Computed values

* ordered Ge0.25Si0.75 (P-4m2): DFT (PBEsol) atomic volume 21 A^3/atom